| Compound | System | Theory | Remark | Result |
|---|---|---|---|---|
| reaction C2* → 2 C* on Si/Ti-terminated C54-TiSi2(131) (axes a < b < c) | - | RPBE//rev-vdW-DF2 | the saddle has no imaginary mode on a rigid slab; the surface itself rearranges; a much lower path may exist | activation energy from the adsorbed reactant 1.74 eV |
| TiF4 on (2×1) Si0.5Ge0.5(100) with the dimer dangling bonds saturated by hydrogen, one H per dimer atom | molecular adsorption, coverage 0.82 nm⁻² | r2SCAN+rVV10 | not checked against measurements; one random arrangement of the alloy | ΔE_ads (negative means binding) -0.38 eV |
| polar orthorhombic (Pca21) ZrO2 with Ge on 6.25% of the cation sites | (001) film at +2% biaxial strain, one quasi-random Zr30Ge2O64 cell, uniform polarization reversal with oxygen crossing the cation planes, through Pbcm | r2SCAN+rVV10 | - | saddle-point volume per cation site 33.58 Å³; calculated E_g (at the transition state) 3.50 eV |
| aqueous conversion of [VCl2(OH)(H2O)3]⁺ (octahedral, doublet) to [VCl2(OH)(H2O)2]⁺ (trigonal bipyramidal, doublet) | any H2O consumed or released counted as liquid water | r2SCAN-D4/SMD//B3LYP-D4 with no outer waters | not checked against measurements | change in standard Gibbs free energy at 25 °C 21.3 kJ mol⁻¹ |